DFT results

Experiment gives TiO2 (anatase, I41/amd) an ionisation energy of 7.3 eV (valence band maximum relative to vacuum). With DFT-HSE06, we obtain for the (100) surface plane of columbite titanium dioxide (t_film = 9.1 Å) an E_vac − E_VBM of 8.8 eV.
With DFT-PBEsol, we obtain for a (001) film of niobium monohydride (approximately 8 Å thick, with Cl on the outermost H sites) a distance between the outermost atomic planes of 8.957 Å and a separation between a replacement atom and the closest atom in the rest of the thin film of 2.667 Å.